compound, symmetry, system, method, remark, result
α-quartz SiO2(0001) with 9.7 geminal silanols per nm², -, "F atom (bonded to O of the surface; accepting an H bond from O) of reacted F2 (split into FHO (with OH from the slab, with no bond to the surface) and F (on Si)), coverage 0.70 per nm²", r²SCAN ΔSCF on r²SCAN+rVV10 geometries, not checked against measurements; other products may be lower, initial-state part of the F 1s shift (relative to F bonded to F in gaseous F2) -1.25 eV
the reaction CHCH2CHC* → CCH2CHC* + H* on Ru(0001), -, -, r²SCAN+rVV10//rev-vdW-DF2, not checked against measurements, reaction energy (each species adsorbed separately) -0.51 eV
low-density amorphous InGaZnO₄ (5.53 g/cm³), -, "O atom (neighbours In at 2.07 Å (which has 6 O), In at 2.10 Å (5 O), In at 2.12 Å (5 O); 2.43 Å from the defect) at an O vacancy (charge +2; the missing O was bonded to 2 In, 1 Ga and 1 Zn; nearest metals Zn at 2.2 Å, In at 2.5 Å, In at 2.6 Å, Ga at 3.0 Å and Ga at 3.3 Å), broadened by 1 eV, energy scale aligned to the experimental peak of ZnO", r²SCAN with half a core hole, not checked against measurements; a learned potential made the glass; includes a lasting rearrangement of the glass, peak cross-section of the O K-edge absorption (1st of 3 peaks) 0.91 Mb; peak cross-section of the O K-edge absorption (2nd of 3 peaks) 1.02 Mb; peak cross-section of the O K-edge absorption (3rd of 3 peaks) 0.35 Mb
diamond cubic Si, Fd-3m, "In on Si's site next to interstitial Si, charge 0, spin 1/2, about Cs symmetry, nucleus: Si with 4 Si at 2.35 to 2.37 Å, 2.8 Å from the atom with the most spin", r²SCAN on HSE06 geometries, probably depends on the cell's size, net spin on the atom (in its Voronoi cell) 0.010 electrons
"C₂H₄* on CH-precovered Ir(111), 7.8 CH nm⁻²", -, in-plane cell area 1.03 nm², rev-vdW-DF2, this method missed its lab check on clean surfaces, adsorption energy (negative if bound) -1.01 eV; change in adsorption energy from the clean surface (positive if weaker) 0.38 eV
amorphous HfO2 with 6.7 OH per nm², -, "bis(cyclopentadienyl)dimethylhafnium adsorbed on a full inhibitor layer of bis(dimethylamino)dimethylsilane (bound by SiMe2(NMe2)2 + H* → SiC4H12N* + C2H7N; 1.7 per nm²), 1.19 nm² cell, gas at 10 Pa", transition-state theory on r²SCAN+rVV10, not checked against measurements; one patch of a glass that a learned potential made; with estimated vibrations, "log10 of the equilibrium fractional coverage by the intact molecule, ignoring reactions (250 °C) -8.8"
SiClF* on mixed Ru/Si-terminated RuSi(110) (CsCl structure), -, -, RPBE//rev-vdW-DF2, the same calculation in rev-vdW-DF2 missed its lab check, "formation energy (against HF(g), SiH4(g), HCl(g) and H2(g)) -2.31 eV"
monoclinic zirconia, -, "Cl–vacancy complex (Cl(O)–V(O)), charge-state-specific ground-state geometry", HSE06, not checked against measurements, "relaxation volume (charge +1, Fermi level at the valence band top) 9.3 Å³; relaxation volume (charge +1, Fermi level at the conduction band bottom) 8.8 Å³; slope of the formation energy with tensile biaxial strain in the (001) plane (charge +1, Fermi level at the valence band top) -37 meV/%; slope of the formation energy with tensile strain under uniaxial stress along [100] (charge +1, Fermi level at the valence band top) -59 meV/%"